Within scalar-relativistic r2SCAN, the Li + Pd system (two neutral atoms in free space) (sign convention: + for a positive Pd end, state: lowest found) is found to have a μ(R = 0.1 Å) of -0.49 D, a μ(R = 0.125 Å) of -0.53 D, a μ(R = 0.15 Å) of -0.57 D, a μ(R = 0.2 Å) of -0.55 D, a μ(R = 0.25 Å) of -0.46 D and a μ(R = 0.3 Å) of -0.38 D.
gaseous MoO2Br was studied in PBE0-D3(BJ), where its molecular dipole equals 2.10 D, its HOMO level equals -7.53 eV, its calculated frontier orbital energy gap equals 3.66 eV, its ZPVE equals 17.7 kJ mol⁻¹ and its standard-state entropy at 298 K equals 332 J/(mol K).
Within PBE0-D3(BJ), gaseous MoI2 is found to have a magnitude of the dipole moment of 2.48 D, an energy of the highest occupied molecular orbital of -6.49 eV, a calculated E_LUMO − E_HOMO of 2.66 eV, an E_ZPE of 2.9 kJ mol⁻¹, a S° at T = 298 K of 350 J/(mol K) and a strongest IR band position (harmonic) of 260 cm-1.
gaseous La(hfac)3 (hfac: hexafluoroacetylacetonato) was studied in PBE0-D3(BJ), where its magnitude of the dipole moment equals 0.01 D, its energy of the highest occupied molecular orbital equals -8.27 eV, its calculated E_LUMO − E_HOMO equals 5.01 eV, its E_ZPE equals 524.7 kJ mol⁻¹, its S° at T = 298 K equals 995 J/(mol K) and its strongest IR band position (harmonic) equals 1698 cm-1.
gaseous IrF2Cl (name: chlorodifluoroiridium) was studied in ωB97M-V without VV10//ωB97X-D3(BJ), where its net dipole moment equals 1.44 D.
Within ωB97X-D3(BJ), gaseous Rh(CH2CHCH2)2(HCOO) is found to have a net dipole moment of 2.96 D.
Within PBE0-D3(BJ), gaseous CoBr is found to have a magnitude of the dipole moment of 4.69 D, an energy of the highest occupied molecular orbital of -6.16 eV, a calculated E_LUMO − E_HOMO of 3.11 eV, an E_ZPE of 1.9 kJ mol⁻¹, a S° at T = 298 K of 254 J/(mol K) and a strongest IR band position (harmonic) of 313 cm-1.
gaseous Mg(NCO)2 (name: bis(isocyanato)magnesium) was studied in ωB97M-V without VV10//ωB97X-D3(BJ), where its net dipole moment equals 0.00 D.
gaseous Hf(CH3)Cp2(OH) was studied in ωB97X-D3(BJ), where its net dipole moment equals 2.01 D.
Within scalar-relativistic r2SCAN, the O + As system (two neutral atoms in free space) (sign convention: + for a positive As end, state: lowest found) is found to have a μ(R = 0.45 Å) of -0.59 D, a μ(R = 0.5 Å) of 0.35 D, a μ(R = 0.6 Å) of -4.26 D, a μ(R = 0.7 Å) of -3.33 D, a μ(R = 0.8 Å) of -1.97 D and a μ(R = 0.9 Å) of -1.20 D.
Within PBE0-D3(BJ), gaseous [Sn(NH2)2]2 is found to have a magnitude of the dipole moment of 0.66 D, an energy of the highest occupied molecular orbital of -5.71 eV, a calculated E_LUMO − E_HOMO of 4.73 eV, an E_ZPE of 272.7 kJ mol⁻¹, a S° at T = 298 K of 429 J/(mol K) and a strongest IR band position (harmonic) of 396 cm-1.
Within ωB97M-V without VV10//ωB97X-D3(BJ), gaseous NiCl2(thf) (name: dichloro(tetrahydrofuran)nickel) is found to have a net dipole moment of 6.33 D.
the P + La system (two neutral atoms in free space) (sign convention: + for a positive La end, state: lowest found) was studied in scalar-relativistic r2SCAN, where its μ(R = 0.6 Å) equals 1.13 D, its μ(R = 0.7 Å) equals 3.27 D, its μ(R = 0.8 Å) equals 4.62 D, its μ(R = 0.9 Å) equals 4.92 D, its μ(R = 1 Å) equals 3.18 D and its μ(R = 1.1 Å) equals 2.98 D.
gaseous AlEt3(NH2Me) was studied in PBE0-D3(BJ), where its magnitude of the dipole moment equals 4.10 D, its energy of the highest occupied molecular orbital equals -6.26 eV, its calculated E_LUMO − E_HOMO equals 5.65 eV, its E_ZPE equals 686.4 kJ mol⁻¹, its S° at T = 298 K equals 510 J/(mol K) and its strongest IR band position (harmonic) equals 3060 cm-1.
the Sc + Ta system (two neutral atoms in free space) (sign convention: + for a positive Ta end, state: lowest found) was studied in scalar-relativistic r2SCAN, where its μ(R = 0.7 Å) equals 0.09 D, its μ(R = 0.8 Å) equals 0.47 D, its μ(R = 0.9 Å) equals -0.40 D, its μ(R = 1 Å) equals 0.06 D, its μ(R = 1.1 Å) equals 0.18 D and its μ(R = 1.2 Å) equals -0.11 D.
Within scalar-relativistic r2SCAN, the Li + Ga system (two neutral atoms in free space) (sign convention: + for a positive Ga end, state: lowest found) is found to have a μ(R = 0.7 Å) of -2.65 D, a μ(R = 0.8 Å) of -2.44 D, a μ(R = 0.9 Å) of -2.31 D, a μ(R = 1 Å) of -2.24 D, a μ(R = 1.1 Å) of -2.18 D and a μ(R = 1.2 Å) of -2.14 D.